Calculated properties

With B2GP-PLYP-D3(BJ)//ωB97X-D3(BJ), we obtain for the gas-phase dissociative ionization e⁻ + SiF4(NHMe2) → SiF3(NHMe2)⁺ + F + 2 e⁻ (remark: not checked against measurements) a thermochemical threshold energy at 0 K of 11.73 eV.

Calculations on the gas-phase DI process e⁻ + MnCl(CO)2 → 2e⁻ + MnCl(CO)⁺ + CO with ωB97M-V//ωB97X-D3(BJ) (remark: not checked against measurements) yield a thermochemical threshold energy at 0 K of 7.73 eV.

Calculations on the gas-phase DEA pathway of Ru(OH)3 with Ru(OH)2⁻ as the ionic fragment and OH as the neutral fragment with r²SCAN-D4//ωB97X-D3(BJ) (remark: not checked against measurements) yield a thermochemical threshold energy at 0 K of 1.74 eV.

Calculations on the gas-phase dissociative ionization e⁻ + ZnPh2 → ZnPh⁺ + Ph + 2 e⁻ with PBE0-D3(BJ)//ωB97X-D3(BJ) (remark: not checked against measurements) yield a thermochemical threshold energy at 0 K of 10.51 eV.

Calculations on the gas-phase ion-pair formation e⁻ + AlMeI2 → AlI2⁻ + CH3⁺ + e⁻ with B2GP-PLYP-D3(BJ)//ωB97X-D3(BJ) (remark: not checked against measurements) yield a thermochemical threshold energy at 0 K of 10.54 eV.

With CCSD(T)//ωB97X-D3(BJ), we obtain for the gas-phase dissociative ionization e⁻ + dmamp → CH2NMe2 + Me2CO⁺ + 2 e⁻ (parent molecule: 1-dimethylamino-2-methyl-2-propoxyl radical) (remark: not checked against measurements) a thermochemical threshold energy at 0 K of 9.40 eV.

Calculations on the gas-phase dissociative ionization e⁻ + TiCpBr2 → TiBr2⁺ + Cp + 2 e⁻ with ωB97M-V//ωB97X-D3(BJ) (remark: not checked against measurements) yield a thermochemical threshold energy at 0 K of 12.01 eV.

Calculations on the dissociation of an isolated C2H3F molecule into C2H3 and F⁻ upon capture of a free electron (parent molecule: fluoroethylene) with CCSD(T)//ωB97X-D3(BJ) (remark: not checked against measurements) yield a thermochemical threshold energy at 0 K of 1.93 eV.

Calculations on the gas-phase dissociative ionization e⁻ + MnI(CO)5 → Mn(CO)5⁺ + I + 2 e⁻ with ωB97M-V//ωB97X-D3(BJ) (remark: not checked against measurements; far from the other functionals) yield a thermochemical threshold energy at 0 K of 9.45 eV.

Calculations on the gas-phase reaction e + C6F12O → CF3CFC(O)CF(CF3)2⁺ + F + 2e with rearrangement of the fragment ion (parent molecule: perfluoro(2-methyl-3-pentanone)) with r²SCAN-D4//ωB97X-D3(BJ) yield a thermochemical threshold energy at 0 K of 13.71 eV.

Calculations on the gas-phase dissociative ionization e⁻ + SiPhF2 → SiPhF⁺ + F + 2 e⁻ with PBE0-D3(BJ)//ωB97X-D3(BJ) (remark: not checked against measurements) yield a thermochemical threshold energy at 0 K of 13.24 eV.

Calculations on the gas-phase reaction e + C2HCl3 → CCl2CH⁺ + Cl + 2e with rearrangement of the fragment ion (parent molecule: trichloroethylene) with PBE0-D3(BJ)//ωB97X-D3(BJ) yield a thermochemical threshold energy at 0 K of 12.48 eV.

Calculations on F atom elimination from RuF2(CO) upon gas-phase electron capture to leave the RuF(CO)⁻ anion with ωB97M-V//ωB97X-D3(BJ) (remark: not checked against measurements) yield a thermochemical threshold energy at 0 K of 2.11 eV.

Calculations on the gas-phase dissociative ionization e⁻ + GeCl2 → GeCl⁺ + Cl + 2 e⁻ with r²SCAN-D4//ωB97X-D3(BJ) (remark: not checked against measurements) yield a thermochemical threshold energy at 0 K of 11.60 eV.

Calculations on the gas-phase dissociative ionization e⁻ + Zr(NMe2)(OH)3 → Zr(NMe2)(OH)2 + OH⁺ + 2 e⁻ with B2GP-PLYP-D3(BJ)//ωB97X-D3(BJ) (remark: not checked against measurements) yield a thermochemical threshold energy at 0 K of 18.28 eV.

Calculations on the gas-phase ion-pair formation e⁻ + CH2FCHF2 → CH2FCHF⁺ + F⁻ + e⁻ (parent molecule: 1,1,2-trifluoroethane) with ωB97M-V//ωB97X-D3(BJ) (remark: not checked against measurements) yield a thermochemical threshold energy at 0 K of 10.13 eV.